Calculated properties

Q: What does SCAN give for MnCoAs4 (P2/m) (remark: doubtful: it includes the strain energy of another functional's geometry)?
A: The energy of formation is -0.24 eV/atom.

Task: estimate the DFT (PBE) result for Hg2TeSe (P3m1) (1 + 1 superlattice).
Answer: volume 33.9 Å³/atom

Q: What does SevenNet-0 (machine-learned potential) give for ordered CoCuAl0.5In0.5 (P3m1) (1:1 superlattice)?
A: The volume is 13.9 Å³/atom.

Q: What does DFT (PBE) give for Li4Cu2GeSb (P-4m2) (2 + 2 superlattice)?
A: The density of states within about 0.4 eV of the Fermi level is 0.196 states/eV per atom.

Q: What does revPBE give for ordered In0.5Ga0.5AlO3 (Cm) (1:1 superlattice)?
A: The hole mass (harmonic mean over directions) is 3.464 m_e.

Q: What does DFT (PBEsol) give for AlInGaP3 (Pm) (1:1 superlattice)?
A: The density is 3.853 g/cm³, the mean distance to the nearest neighbour is 2.388 Å, the lattice constant a is 6.841 Å, the lattice constant b is 3.955 Å, the lattice constant c is 9.700 Å and the β of the conventional cell is 90.06 °.

Task: estimate the DFT (PBEsol) result for HfVAl2Sb2 (F222).
Answer: energy of formation -0.18 eV/atom

Task: estimate the DFT (LDA) result for a sheet of Bi2Se2Te (two layers, turned 180°, Se over Se).
Answer: calculated band gap 0.82 eV

Q: What does DFT (LDA) give for KNaLi2Te2 (Pmma) (1 + 1 superlattice)?
A: The volume is 25.6 Å³/atom.

Task: estimate the revTPSS result for ordered BaTe0.25Se0.75 (Pm-3m).
Answer: calculated band gap 1.95 eV

Q: What does PET-OMat-S (machine-learned potential) give for ordered Ba0.5Sr0.5Te0.25Se0.75 (P4mm) (2:2 superlattice)?
A: The shear modulus (Hill average) is 21.49 GPa, the Young's modulus (Hill average) is 53.48 GPa, the Poisson's ratio (Hill average) is 0.244, the longitudinal speed of sound in a polycrystal is 3.696 km/s, the transverse speed of sound in a polycrystal is 2.150 km/s and the elastic Debye temperature is 214.4 K.

Task: estimate the optB86b-vdW result for a nanosheet of HfSTe (2L, θ = 180°, S atop S).
Answer: density of states within about 0.2 eV of the Fermi level 0.220 states/eV per atom